Computed values

r2SCAN + spin-orbit coupling predicts that holes in WAlB [Cmcm] (remark: The undoped crystal's own electrons and holes change the coefficient by 10 μV/K or more up to 10²¹ per cm³ at 300 K, up to 10²¹ at 600 K and up to 10²¹ at 900 K, and the second set's often at heavier doping and lower temperature too. Those values, of which some even have their sign reversed, hang on the overlap, and on giving electrons and holes the same relaxation time. r2SCAN can close a real gap. HSE06 gives these bands no gap) has a thermopower S with 1e+18 carriers/cm³ at 600 K of -22 μV/K, a thermopower S with 1e+19 carriers/cm³ at 600 K of -22 μV/K, a thermopower S with 1e+20 carriers/cm³ at 600 K of -21 μV/K and a thermopower S with 1e+21 carriers/cm³ at 600 K of -11 μV/K.
HSE06 + spin-orbit coupling predicts that conduction electrons in hexagonal BN [P-6m2] has a thermopower S with 1e+18 carriers/cm³ at 600 K of -743 μV/K, a thermopower S with 1e+19 carriers/cm³ at 600 K of -545 μV/K, a thermopower S with 1e+20 carriers/cm³ at 600 K of -348 μV/K and a thermopower S with 1e+21 carriers/cm³ at 600 K of -165 μV/K.